Ca3FeNb2O9 (P-3m1), under 3 GPa pressure / GGA-PBEsol / volume change: -1.684 %
Ge3Si2C (P3m1), at 4 GPa / r2SCAN meta-GGA / volume change: -3.853 %
CoAu5In2Bi2 (P3m1), at 2 GPa / r2SCAN meta-GGA / volume change: -2.271 %
AgBi2Pd9 (P4/mmm), under 4 GPa pressure / r2SCAN meta-GGA / volume change: -2.502 %
bromoform (CHBr3) (P6_3), under 3 GPa pressure / HSE06+D3 / volume change: -22.72 %
palmierite-type Ba3Nb2O8 (R-3m), at 1.5 GPa / HSE06 hybrid DFT / volume change: -2.098 %
In7GaSe5S3 (P3m1), at 4.5 GPa / HSE06+D3 / volume change: -11.84 %
AsBGa4N4 (R3m), under 4 GPa pressure / r²SCAN+rVV10 / volume change: -4.614 %
CaF2 (P6_3/mmc), under 8 GPa pressure / HSE06 hybrid DFT / volume change: -10.08 %
Sr2Pt4SnGeSi2 (P-4m2), at 16 GPa / r2SCAN meta-GGA / volume change: -10.03 %
Lu5Ni2Ru4Y (I4/mmm), under 4.5 GPa pressure / r2SCAN meta-GGA / volume change: -3.422 %
C3MoTaTi (P3m1), under 4 GPa pressure / r2SCAN meta-GGA / volume change: -1.250 %
C2SbSnZr4 (P-6m2), under 6 GPa pressure / r2SCAN meta-GGA / volume change: -3.929 %
Ga2InSe2Te (P3m1), under 1.5 GPa pressure / HSE06+D3 / volume change: -6.112 %
SiGe4 (R-3m), at 3 GPa / HSE06 hybrid DFT / volume change: -3.561 %
GaIn7S4Se4 (P3m1), under 1 GPa pressure / HSE06+D3 / volume change: -4.091 %
Ba2BiN4V (P4mm), under 16 GPa pressure / r2SCAN meta-GGA / volume change: -12.69 %
Cd2O8STe (P-4m2), under 1 GPa pressure / GGA-PBEsol (remark: doubtful: the cell may not be fully relaxed) / volume change: -1.833 %
C16H8N2 (P-1), under 1 GPa pressure / r²SCAN+D3(BJ) (remark: doubtful: two programs disagree under rVV10) / volume change: -6.382 %
Ba2O9Ru3Sr (R-3m), under 6 GPa pressure / r2SCAN meta-GGA / volume change: -4.257 %
Co5Pd3 (R3m), under 5 GPa pressure / r2SCAN meta-GGA / volume change: -2.490 %
CoFe2Ni2Pd3 (R3m), under 1.5 GPa pressure / r2SCAN meta-GGA / volume change: -0.778 %
Co15FeNi4 (P4/mmm), under 5 GPa pressure / r2SCAN meta-GGA / volume change: -2.541 %
Ta2NbRu3 (P4/mmm), at 20 GPa / r2SCAN meta-GGA / volume change: -6.862 %
γ-MnS (P63mc), at 1 GPa / GGA-PBEsol (remark: not the ground state) / volume change: -2.198 %
AlCrRh4Ga2 (P4/mmm), at 3 GPa / GGA-PBEsol / volume change: -1.338 %
NbS2 (P-6m2), under 1 GPa pressure / r²SCAN+D3(BJ) / volume change: -2.456 %
CoGe2Pt2Ti (P-6m2), under 6 GPa pressure / GGA-PBEsol / volume change: -2.961 %
Si2Ge3 (R3m), at 3 GPa / HSE06 hybrid DFT / volume change: -3.284 %
F6IrNa2 (P-31m), under 2.5 GPa pressure / r2SCAN meta-GGA / volume change: -4.354 %
C4NNb5 (R-3m), under 2.5 GPa pressure / r2SCAN meta-GGA / volume change: -0.796 %
Hf9Ni11 (I4/m), at 4 GPa / r2SCAN meta-GGA / volume change: -2.313 %